| formula | symmetry | case | functional | remark | result |
|---|---|---|---|---|---|
| N2 Sc3 | P-3m1 | +1% (0001) biaxial strain | HSE06 | without LO-TO splitting | highest Γ-point phonon frequency 541 1/cm |
| BaAgO2 | P4/mmm | - | PBEsol+D3(BJ) | - | calculated bandgap 0.00 eV |
| C1 N3 Nb2 V2 | P3m1 | - | PET-MAD-S 1.6 (machine-learned potential) | - | Hill shear modulus 206.5 GPa; Hill Young's modulus E_H 499.6 GPa; elastic stiffness coefficient c11 521.2 GPa; elastic stiffness coefficient c12 125.0 GPa; elastic stiffness coefficient c13 153.0 GPa; elastic stiffness coefficient c33 711.9 GPa |
| Ir2 La1 Zn2 | I4/mmm | - | PBEsol | - | DOS near E_F (about ±0.2 eV) 0.447 states/eV per atom; isotropically averaged Drude plasma energy 4.068 eV; basal-plane Drude plasma energy ħω_p 3.987 eV; unscreened plasma frequency along c 4.224 eV; ρ × λ (directional average) 15.83 10⁻¹⁶ Ω m²; basal-plane ρλ 16.34 10⁻¹⁶ Ω m² |
| B20 PtAl | P213 | - | optPBE-vdW | - | minimum optical phonon frequency ω_min at the Γ point (imaginary modes negative) 87.24 1/cm |
| In1 Zr3 | Pmmm | - | optB86b-vdW | doubtful | Fermi-surface average of v_F 2.633 10⁵ m/s |
| Ge2 La2 Nb1 Zr1 | Immm | - | PBEsol+DMFT | - | long-time d-shell moment in the paramagnet (maximum over sites) 0.183 Bohr magnetons; largest instantaneous d-electron local moment 1.761 Bohr magnetons; quasi-particle mass in units of the bare band mass 1.035 |
| Al2 As2 In1 P1 | Immm | lattice fixed to that of GaAl2PAs2 | r²SCAN | - | average nearest-neighbor distance 2.550 angstrom; ⟨d⟩ from the In site to its 6 NNs 2.702 angstrom |